Computed values

scalar-relativistic r2SCAN predicts that an isolated pair of neutral He and Os atoms (lowest electronic state found) has an ε_HOMO(R = 0.35 Å) of -6.34 eV, an ε_HOMO(R = 0.4 Å) of -6.37 eV, an ε_HOMO(R = 0.45 Å) of -6.40 eV, an ε_HOMO(R = 0.5 Å) of -6.44 eV, an ε_HOMO(R = 0.6 Å) of -6.48 eV and an ε_HOMO(R = 0.7 Å) of -6.40 eV.
scalar-relativistic r2SCAN gives the He + Li system (two neutral atoms in free space) (lowest electronic state found) an ε_HOMO(R = 0.05 Å) of -4.90 eV, an ε_HOMO(R = 0.07 Å) of -5.15 eV, an ε_HOMO(R = 0.1 Å) of -5.66 eV, an ε_HOMO(R = 0.125 Å) of -6.20 eV, an ε_HOMO(R = 0.15 Å) of -6.84 eV and an ε_HOMO(R = 0.2 Å) of -6.34 eV.
scalar-relativistic r2SCAN gives the Kr + Hf system (two neutral atoms in free space) (lowest electronic state found) an ε_HOMO(R = 2.4 Å) of -3.05 eV, an ε_HOMO(R = 2.6 Å) of -3.38 eV, an ε_HOMO(R = 2.8 Å) of -3.46 eV, an ε_HOMO(R = 3 Å) of -3.52 eV, an ε_HOMO(R = 3.25 Å) of -3.57 eV and an ε_HOMO(R = 3.5 Å) of -3.61 eV.
scalar-relativistic r2SCAN predicts that an isolated pair of neutral Mg and Cs atoms (lowest electronic state found) has an ε_HOMO(R = 3 Å) of -1.81 eV, an ε_HOMO(R = 3.25 Å) of -2.24 eV, an ε_HOMO(R = 3.5 Å) of -2.27 eV and an ε_HOMO(R = 3.75 Å) of -2.30 eV.
scalar-relativistic r2SCAN gives an isolated pair of neutral In and W atoms (lowest electronic state found) an ε_HOMO(R = 1.5 Å) of -4.63 eV, an ε_HOMO(R = 1.6 Å) of -4.53 eV, an ε_HOMO(R = 1.8 Å) of -4.31 eV, an ε_HOMO(R = 2 Å) of -4.02 eV, an ε_HOMO(R = 2.2 Å) of -3.71 eV and an ε_HOMO(R = 2.4 Å) of -4.03 eV.
scalar-relativistic r2SCAN gives the Cs + Ta system (two neutral atoms in free space) (lowest electronic state found) an ε_HOMO(R = 0.9 Å) of -4.13 eV, an ε_HOMO(R = 1 Å) of -4.11 eV, an ε_HOMO(R = 1.1 Å) of -4.06 eV, an ε_HOMO(R = 1.2 Å) of -4.13 eV, an ε_HOMO(R = 1.3 Å) of -4.25 eV and an ε_HOMO(R = 1.4 Å) of -4.08 eV.
scalar-relativistic r2SCAN predicts that the Fe + Co system (two neutral atoms in free space) (lowest electronic state found) has an ε_HOMO(R = 1.2 Å) of -3.82 eV, an ε_HOMO(R = 1.3 Å) of -3.08 eV, an ε_HOMO(R = 1.4 Å) of -3.85 eV, an ε_HOMO(R = 1.5 Å) of -3.81 eV, an ε_HOMO(R = 1.6 Å) of -3.91 eV and an ε_HOMO(R = 1.8 Å) of -3.25 eV.
scalar-relativistic r2SCAN gives the H + Mn system (two neutral atoms in free space) (lowest electronic state found) an ε_HOMO(R = 1.2 Å) of -4.12 eV and an ε_HOMO(R = 1.3 Å) of -4.09 eV.
scalar-relativistic r2SCAN gives an isolated Rb⁰–Rb⁰ atom pair (lowest electronic state found) an ε_HOMO(R = 2.2 Å) of -2.73 eV, an ε_HOMO(R = 2.4 Å) of -2.72 eV, an ε_HOMO(R = 2.6 Å) of -2.71 eV, an ε_HOMO(R = 2.8 Å) of -2.69 eV, an ε_HOMO(R = 3 Å) of -2.67 eV and an ε_HOMO(R = 3.25 Å) of -2.62 eV.
scalar-relativistic r2SCAN predicts that an isolated pair of neutral F and Zn atoms (lowest electronic state found) has an ε_HOMO(R = 1 Å) of -3.51 eV, an ε_HOMO(R = 1.1 Å) of -4.27 eV, an ε_HOMO(R = 1.2 Å) of -4.78 eV, an ε_HOMO(R = 1.3 Å) of -5.16 eV, an ε_HOMO(R = 1.4 Å) of -5.46 eV and an ε_HOMO(R = 1.5 Å) of -5.72 eV.
scalar-relativistic r2SCAN predicts that the As + Cs system (two neutral atoms in free space) (lowest electronic state found) has an ε_HOMO(R = 2.2 Å) of -3.82 eV, an ε_HOMO(R = 2.4 Å) of -3.67 eV, an ε_HOMO(R = 2.6 Å) of -3.25 eV and an ε_HOMO(R = 2.8 Å) of -3.00 eV.
scalar-relativistic r2SCAN gives the H + Kr system (two neutral atoms in free space) (lowest electronic state found) an ε_HOMO(R = 1.2 Å) of -2.42 eV, an ε_HOMO(R = 1.3 Å) of -2.69 eV, an ε_HOMO(R = 1.4 Å) of -3.10 eV, an ε_HOMO(R = 1.5 Å) of -3.60 eV, an ε_HOMO(R = 1.6 Å) of -4.14 eV and an ε_HOMO(R = 1.8 Å) of -5.14 eV.
scalar-relativistic r2SCAN predicts that the Ge + Re system (two neutral atoms in free space) (lowest electronic state found) has an ε_HOMO(R = 1.4 Å) of -4.06 eV, an ε_HOMO(R = 1.5 Å) of -4.11 eV, an ε_HOMO(R = 1.6 Å) of -4.41 eV, an ε_HOMO(R = 1.8 Å) of -4.92 eV, an ε_HOMO(R = 2 Å) of -5.22 eV and an ε_HOMO(R = 2.2 Å) of -5.25 eV.
scalar-relativistic r2SCAN gives the Ni + In system (two neutral atoms in free space) (lowest electronic state found) an ε_HOMO(R = 2.2 Å) of -4.47 eV.
scalar-relativistic r2SCAN gives an isolated pair of neutral La and Hf atoms (lowest electronic state found) an ε_HOMO(R = 0.4 Å) of -2.82 eV, an ε_HOMO(R = 0.45 Å) of -4.71 eV, an ε_HOMO(R = 0.5 Å) of -4.02 eV, an ε_HOMO(R = 0.6 Å) of -3.74 eV, an ε_HOMO(R = 0.7 Å) of -2.74 eV and an ε_HOMO(R = 0.8 Å) of -3.52 eV.
scalar-relativistic r2SCAN gives an isolated Sc⁰–Sc⁰ atom pair (lowest electronic state found) an ε_HOMO(R = 0.2 Å) of -8.07 eV, an ε_HOMO(R = 0.25 Å) of -5.28 eV, an ε_HOMO(R = 0.3 Å) of -5.01 eV, an ε_HOMO(R = 0.35 Å) of -3.91 eV, an ε_HOMO(R = 0.4 Å) of -4.97 eV and an ε_HOMO(R = 0.45 Å) of -6.06 eV.
scalar-relativistic r2SCAN gives the Ta + Pt system (two neutral atoms in free space) (lowest electronic state found) an ε_HOMO(R = 0.45 Å) of -3.62 eV, an ε_HOMO(R = 0.5 Å) of -2.93 eV, an ε_HOMO(R = 0.6 Å) of -4.02 eV, an ε_HOMO(R = 0.7 Å) of -4.06 eV, an ε_HOMO(R = 0.8 Å) of -4.60 eV and an ε_HOMO(R = 0.9 Å) of -4.58 eV.
scalar-relativistic r2SCAN gives an isolated pair of neutral Cl and Cd atoms (lowest electronic state found) an ε_HOMO(R = 0.25 Å) of -8.14 eV, an ε_HOMO(R = 0.3 Å) of -7.13 eV, an ε_HOMO(R = 0.35 Å) of -5.35 eV, an ε_HOMO(R = 0.4 Å) of -3.51 eV, an ε_HOMO(R = 0.5 Å) of -2.06 eV and an ε_HOMO(R = 0.6 Å) of -2.02 eV.
scalar-relativistic r2SCAN gives an isolated pair of neutral S and Kr atoms (lowest electronic state found) an ε_HOMO(R = 1.1 Å) of -4.11 eV, an ε_HOMO(R = 1.2 Å) of -4.31 eV, an ε_HOMO(R = 1.3 Å) of -4.54 eV, an ε_HOMO(R = 1.4 Å) of -4.77 eV, an ε_HOMO(R = 1.5 Å) of -4.98 eV and an ε_HOMO(R = 1.6 Å) of -5.15 eV.
scalar-relativistic r2SCAN predicts that an isolated pair of neutral S and Sn atoms (lowest electronic state found) has an ε_HOMO(R = 0.25 Å) of -7.13 eV, an ε_HOMO(R = 0.3 Å) of -7.62 eV, an ε_HOMO(R = 0.35 Å) of -3.99 eV, an ε_HOMO(R = 0.4 Å) of -1.41 eV, an ε_HOMO(R = 0.45 Å) of -1.98 eV and an ε_HOMO(R = 0.5 Å) of -1.76 eV.
scalar-relativistic r2SCAN predicts that the Be + Cl system (two neutral atoms in free space) (lowest electronic state found) has an ε_HOMO(R = 1.3 Å) of -4.70 eV, an ε_HOMO(R = 1.4 Å) of -4.83 eV and an ε_HOMO(R = 1.5 Å) of -4.98 eV.
scalar-relativistic r2SCAN gives the I + Os system (two neutral atoms in free space) (lowest electronic state found) an ε_HOMO(R = 0.9 Å) of -4.52 eV, an ε_HOMO(R = 1 Å) of -4.77 eV, an ε_HOMO(R = 1.1 Å) of -4.68 eV, an ε_HOMO(R = 1.2 Å) of -4.43 eV, an ε_HOMO(R = 1.3 Å) of -5.01 eV and an ε_HOMO(R = 1.4 Å) of -4.43 eV.
scalar-relativistic r2SCAN predicts that an isolated pair of neutral Pt atoms (lowest electronic state found) has an ε_HOMO(R = 1.6 Å) of -4.74 eV, an ε_HOMO(R = 1.8 Å) of -4.98 eV, an ε_HOMO(R = 2 Å) of -5.21 eV and an ε_HOMO(R = 2.2 Å) of -5.44 eV.
scalar-relativistic r2SCAN gives the Ar + Fe system (two neutral atoms in free space) (lowest electronic state found) an ε_HOMO(R = 1.8 Å) of -3.81 eV, an ε_HOMO(R = 2 Å) of -3.92 eV, an ε_HOMO(R = 2.2 Å) of -3.83 eV, an ε_HOMO(R = 2.4 Å) of -3.89 eV, an ε_HOMO(R = 2.6 Å) of -3.99 eV and an ε_HOMO(R = 2.8 Å) of -4.10 eV.
scalar-relativistic r2SCAN predicts that the Ti + In system (two neutral atoms in free space) (lowest electronic state found) has an ε_HOMO(R = 0.25 Å) of -1.82 eV, an ε_HOMO(R = 0.3 Å) of -3.29 eV, an ε_HOMO(R = 0.35 Å) of -4.43 eV, an ε_HOMO(R = 0.4 Å) of -4.29 eV, an ε_HOMO(R = 0.45 Å) of -3.97 eV and an ε_HOMO(R = 0.5 Å) of -3.69 eV.
scalar-relativistic r2SCAN gives the Cl + I system (two neutral atoms in free space) (lowest electronic state found) an ε_HOMO(R = 2 Å) of -6.32 eV and an ε_HOMO(R = 2.2 Å) of -6.72 eV.
scalar-relativistic r2SCAN predicts that the Kr + Sn system (two neutral atoms in free space) (lowest electronic state found) has an ε_HOMO(R = 0.7 Å) of -3.25 eV, an ε_HOMO(R = 0.8 Å) of -3.33 eV, an ε_HOMO(R = 0.9 Å) of -3.32 eV, an ε_HOMO(R = 1 Å) of -3.41 eV, an ε_HOMO(R = 1.1 Å) of -3.49 eV and an ε_HOMO(R = 1.2 Å) of -3.54 eV.
scalar-relativistic r2SCAN gives an isolated pair of neutral Fe and Rh atoms (lowest electronic state found) an ε_HOMO(R = 1.2 Å) of -3.75 eV, an ε_HOMO(R = 1.3 Å) of -3.80 eV, an ε_HOMO(R = 1.4 Å) of -3.70 eV, an ε_HOMO(R = 1.5 Å) of -3.85 eV, an ε_HOMO(R = 1.6 Å) of -3.77 eV and an ε_HOMO(R = 1.8 Å) of -4.44 eV.
scalar-relativistic r2SCAN predicts that the S + Nb system (two neutral atoms in free space) (lowest electronic state found) has an ε_HOMO(R = 0.2 Å) of -4.02 eV, an ε_HOMO(R = 0.25 Å) of -4.24 eV, an ε_HOMO(R = 0.3 Å) of -4.26 eV, an ε_HOMO(R = 0.35 Å) of -4.18 eV, an ε_HOMO(R = 0.4 Å) of -3.34 eV and an ε_HOMO(R = 0.45 Å) of -3.14 eV.
scalar-relativistic r2SCAN predicts that the Nb + Re system (two neutral atoms in free space) (lowest electronic state found) has an ε_HOMO(R = 0.8 Å) of -3.07 eV, an ε_HOMO(R = 0.9 Å) of -3.35 eV, an ε_HOMO(R = 1 Å) of -3.44 eV, an ε_HOMO(R = 1.1 Å) of -3.46 eV, an ε_HOMO(R = 1.2 Å) of -3.49 eV and an ε_HOMO(R = 1.3 Å) of -3.56 eV.
scalar-relativistic r2SCAN predicts that the Ne + Au system (two neutral atoms in free space) (lowest electronic state found) has an ε_HOMO(R = 1.2 Å) of -2.18 eV, an ε_HOMO(R = 1.3 Å) of -2.93 eV, an ε_HOMO(R = 1.4 Å) of -3.66 eV, an ε_HOMO(R = 1.5 Å) of -4.28 eV, an ε_HOMO(R = 1.6 Å) of -4.75 eV and an ε_HOMO(R = 1.8 Å) of -5.35 eV.
scalar-relativistic r2SCAN gives the As + Kr system (two neutral atoms in free space) (lowest electronic state found) an ε_HOMO(R = 0.3 Å) of -2.70 eV, an ε_HOMO(R = 0.35 Å) of -3.07 eV, an ε_HOMO(R = 0.4 Å) of -2.23 eV, an ε_HOMO(R = 0.45 Å) of -2.29 eV, an ε_HOMO(R = 0.5 Å) of -3.97 eV and an ε_HOMO(R = 0.6 Å) of -3.74 eV.